Simulation summary

[r2SCAN] trigonal Tl2TiF6 [P-3m1, No. 164]: zz component of the Tl electric-field-gradient tensor in its principal axis system = 1.00 ×10²¹ V/m², asymmetry parameter η of the Tl EFG tensor = 0.00, zz component of the Ti electric-field-gradient tensor in its principal axis system = 1.11 ×10²¹ V/m², asymmetry parameter η of the Ti EFG tensor = 0.00, absolute value of eQV_zz/h at the titanium nucleus = 6.64 MHz, highest ν_NQR(Ti) = 1.42 MHz
[r²SCAN shifted to the HSE06 gap] monoclinic Ag4TeO5 [C2/c, No. 15]: theoretical excess of the optical onset over the energy gap = 0.18 eV, threshold energy for direct absorption of 10 per micrometer = 2.76 eV, direct absorption coefficient at 589 nm = 6.1 per μm, photovoltaic efficiency limit of a 0.5 μm film from direct optical transitions = 26.1 %
[r2SCAN] orthorhombic La2RhPtIn4 [Amm2, No. 38]: mean Bader effective charge QB of La = 1.43 e, mean Bader effective charge QB of Rh = -1.20 e, mean Bader effective charge QB of Pt = -1.56 e, mean Bader effective charge QB of In = -0.02 e
[r2SCAN] LaV2Fe9 [R-3m]: magnetization = 1.10 T, spin polarization P at the Fermi energy = -59 %
[r2SCAN] HfNiPtCu [I-4m2]: real dielectric function ε1(633 nm) = 6.2, dielectric loss factor ε″ at 633 nm wavelength = 24
[r2SCAN] orthorhombic LaNiC2 [Amm2, No. 38]: number of 5d electrons per lanthanum atom in filled states = 2.0, EF-referenced center of mass of the occupied La 5d partial DOS = -3.39 eV, number of 4f electrons per lanthanum atom in filled states = 0.2, EF-referenced center of mass of the occupied La 4f partial DOS = -2.77 eV, number of 3d electrons per nickel atom in filled states = 8.6, EF-referenced center of mass of the occupied Ni 3d partial DOS = -2.64 eV
[r2SCAN] tetragonal TiTaMoGa [P4mm, No. 99] (remark: metallic, and in good metals electrons carry most of the heat): bulk/shear modulus ratio = 2.03, longitudinal acoustic velocity = 5.39 km/s, transverse wave speed cT = 2.94 km/s, average speed of sound = 3.28 km/s, Debye temperature = 386 K, minimum lattice thermal conductivity κ_min = 0.98 W m-1 K-1
[r²SCAN shifted to the HSE06 gap] rhombohedral SrPbU2O8 [R-3m, No. 166]: ordinary index no at 589 nm (E ⊥ c) = 2.54, n (E ∥ c, λ = 589 nm) = 2.49
[r²SCAN+U] monoclinic MnWO4 [P2/c, No. 13]: zz component of the Mn electric-field-gradient tensor in its principal axis system = 1.82 ×10²¹ V/m², asymmetry parameter η of the Mn EFG tensor = 0.41, absolute value of eQV_zz/h at the manganese nucleus = 14.6 MHz, highest ν_NQR(Mn) = 4.23 MHz, zz component of the W electric-field-gradient tensor in its principal axis system = 17.1 ×10²¹ V/m², asymmetry parameter η of the W EFG tensor = 0.66
[r²SCAN+rVV10] orthorhombic C8H8HgN4S2 [Fdd2, No. 43]: ∂Eg/∂p = -112 meV/GPa, theoretical bandgap volume deformation potential αV = 1.73 eV, theoretical direct-gap volume deformation potential aV = 1.43 eV, bulk modulus −V(∂P/∂V) = 15.5 GPa
[r2SCAN] rhombohedral NaAg(CO3)2 [R-3, No. 148]: mean Bader atomic volume of sodium = 8.1 Å³, mean Bader atomic volume of silver = 13.7 Å³, mean Bader atomic volume of carbon = 3.1 Å³, mean Bader atomic volume of oxygen = 14.1 Å³
[r2SCAN] CaP2 [P21/c]: E_form = -0.9 eV per atom